First-principles data

an O vacancy with added H and OH near the interface of amorphous SiO2 on amorphous InGaZnO4 (model 2) (in the amorphous SiO2, 5.7 Å away from interface 1) was studied in HSE (remark: one site in one model; a lower structure may be missing; not checked against measurements), where its passivation reaction energy, atom exchange with H2 and O2 molecules, negative for an exothermic reaction, with the Fermi level at mid-gap of amorphous InGaZnO4 equals -3.57 eV and its passivation reaction energy (negative if exothermic) from H2O (Fermi level at mid-gap of amorphous InGaZnO4) equals -0.96 eV.